GGA-PBEsol gives SrScAg2Ga2 (P-3m1) a single-crystal elastic constant C33 of 89.43 GPa, a single-crystal elastic constant C44 of 23.39 GPa, a polycrystalline Poisson's ratio ν (Hill average) of 0.262, a v$_{L}$ (polycrystal) of 4.207 km s⁻¹, a transverse elastic wave velocity in the polycrystal of 2.389 km s⁻¹ and a θ$_{D}$^el of 284.4 K.

PBEsol+U gives CaNiBr6 (R-3) a single-crystal elastic constant C33 of 61.25 GPa, a single-crystal elastic constant C44 of 13.52 GPa, a polycrystalline Poisson's ratio ν (Hill average) of 0.372, a v$_{L}$ (polycrystal) of 3.434 km s⁻¹, a transverse elastic wave velocity in the polycrystal of 1.550 km s⁻¹ and a θ$_{D}$^el of 176.7 K.

r2SCAN meta-GGA predicts that tetragonal Ti$_{4}$CrMoPt$_{2}$ (#123) (at the lattice parameters of Ti$_{4}$CrMoCo$_{2}$) (remark: doubtful: the cells may be in different spin or electronic states, so their differences needn't come from the stated change) has a single-crystal elastic constant C33 of 375.2 GPa and a single-crystal elastic constant C44 of 57.49 GPa.

GGA-PBEsol predicts that LaIr2Ga2 (I4/mmm) has a single-crystal elastic constant C33 of 195.2 GPa, a single-crystal elastic constant C44 of 56.86 GPa, a polycrystalline Poisson's ratio ν (Hill average) of 0.314, a v$_{L}$ (polycrystal) of 4.197 km s⁻¹, a transverse elastic wave velocity in the polycrystal of 2.186 km s⁻¹ and a θ$_{D}$^el of 276.1 K.

GGA-PBEsol gives hexagonal zinc cyanamide (#194) a single-crystal elastic constant C33 of 414.0 GPa, a single-crystal elastic constant C44 of 6.62 GPa and a polycrystalline Poisson's ratio ν (Hill average) of 0.393.

r2SCAN meta-GGA predicts that hexagonal PbHSeBr (#186) has a single-crystal elastic constant C33 of 21.41 GPa, a single-crystal elastic constant C44 of 6.38 GPa and a polycrystalline Poisson's ratio ν (Hill average) of 0.383.

GGA-PBEsol gives rhombohedral CaSnCl$_{6}$ (#148) (at the lattice parameters of CaTiCl$_{6}$) a single-crystal elastic constant C33 of 52.26 GPa, a single-crystal elastic constant C44 of 21.01 GPa, a polycrystalline Poisson's ratio ν (Hill average) of 0.297, a v$_{L}$ (polycrystal) of 3.972 km s⁻¹, a transverse elastic wave velocity in the polycrystal of 2.133 km s⁻¹ and a θ$_{D}$^el of 243.9 K.

r2SCAN meta-GGA predicts that tetragonal La$_{2}$CrAlO$_{6}$ (#123) (remark: not the ground state) has a single-crystal elastic constant C33 of 395.0 GPa, a single-crystal elastic constant C44 of 128.0 GPa, a largest on-site spin moment of 2.441 μ_B, a polycrystalline Poisson's ratio ν (Hill average) of 0.238, a v$_{L}$ (polycrystal) of 7.579 km s⁻¹ and a transverse elastic wave velocity in the polycrystal of 4.442 km s⁻¹.

r2SCAN meta-GGA predicts that tetragonal Ni$_{4}$Zn$_{3}$ (#139) has a single-crystal elastic constant C33 of 187.3 GPa, a single-crystal elastic constant C44 of 86.83 GPa, a polycrystalline Poisson's ratio ν (Hill average) of 0.333, a v$_{L}$ (polycrystal) of 5.189 km s⁻¹, a transverse elastic wave velocity in the polycrystal of 2.598 km s⁻¹ and a θ$_{D}$^el of 383.4 K.

GGA-PBEsol gives MnRh2Cd4 (P4/mmm) a single-crystal elastic constant C33 of 128.8 GPa, a single-crystal elastic constant C44 of 59.09 GPa, a largest normal-mode wavenumber at the simulation cell's Brillouin-zone center of 219.7 cm⁻¹, a largest on-site spin moment of 3.824 μ_B, a polycrystalline Poisson's ratio ν (Hill average) of 0.374 and a v$_{L}$ (polycrystal) of 4.047 km s⁻¹.

r2SCAN meta-GGA gives GaAlNi₆Si₄ (P6/mmm) a single-crystal elastic constant C33 of 365.1 GPa, a single-crystal elastic constant C44 of 78.29 GPa, a polycrystalline Poisson's ratio ν (Hill average) of 0.279, a v$_{L}$ (polycrystal) of 7.013 km s⁻¹, a transverse elastic wave velocity in the polycrystal of 3.885 km s⁻¹ and a θ$_{D}$^el of 549.7 K.

GGA-PBEsol predicts that tetragonal CuAgP$_{2}$N$_{4}$ (#82) has a single-crystal elastic constant C33 of 307.6 GPa, a single-crystal elastic constant C44 of 107.7 GPa, a polycrystalline Poisson's ratio ν (Hill average) of 0.320, a v$_{L}$ (polycrystal) of 7.373 km s⁻¹, a transverse elastic wave velocity in the polycrystal of 3.796 km s⁻¹ and a θ$_{D}$^el of 583.2 K.